Computed values

1. Lu4Na4S7Se (R3m): PET-OMAD-S (machine-learned potential) formation enthalpy -1.69 eV/atom
2. MoW2Pt6Cu3 (Cmmm): r2SCAN+SOC (remark: doubtful: it includes the strain energy of another functional's geometry) formation enthalpy -0.26 eV/atom
3. Ge6Na (Cmcm): MACE-MPA-0 (machine-learned potential) formation enthalpy -0.03 eV/atom
4. Cd2Hg5S6Se2Zn (P1): GGA-PBEsol formation enthalpy -0.34 eV/atom
5. Fe5Pt4Pd (P4/mmm): PET-OMat-S (machine-learned potential) formation enthalpy -0.20 eV/atom
6. AlGe4Hf2 (P-4m2): HSE formation enthalpy -0.37 eV/atom
7. Al18Ni3TaTi2 (C2): GGA-PBEsol formation enthalpy -0.28 eV/atom
8. MgZnSe2 (Cmmm): DFT-LDA (remark: doubtful: it includes the strain energy of another functional's geometry) formation enthalpy -0.87 eV/atom